1. Tl3YAc2S6 (C2/m): r²SCAN+rVV10 shifted to the HSE06 gap theoretical onset above band gap 0.70 eV, onset of direct absorption at 10 per μm 3.86 eV, direct absorption at 589 nm 0.00 per μm, efficiency of an ideal solar cell 0.5 μm thick by direct absorption 3.4 %
2. Sr6IrAu (C2/m): r²SCAN+rVV10 interband ε2 (0.5 eV) 42, interband ε2 (0.75 eV) 30, interband ε2 (1 eV) 22, interband ε2 (1.25 eV) 19, interband ε2 (1.5 eV) 16, interband ε2 (2 eV) 9.0
3. SiSeS (Cmmm): r²SCAN+rVV10 shear modulus 10.2 GPa, Young's modulus 26.1 GPa, Poisson ratio 0.27, density 3.11 g/cm³, hydrostatic bulk modulus 13.9 GPa, universal anisotropy index 10; vs lab value: SiSeS (phase not stated): density 2.67 g/cm³ (orthorhombic, shock-synthesised, X-ray density)
4. SrLaCuTeS2 (Cmcm): r²SCAN+rVV10 band centre from the valence band top (filled shells, Te 5s) -10.85 eV, electrons per atom (filled shells, Te 5p) 4.9, band centre from the valence band top (filled shells, Te 5p) -2.41 eV, electrons per atom (filled shells, S 3p) 5.0, band centre from the valence band top (filled shells, S 3p) -2.86 eV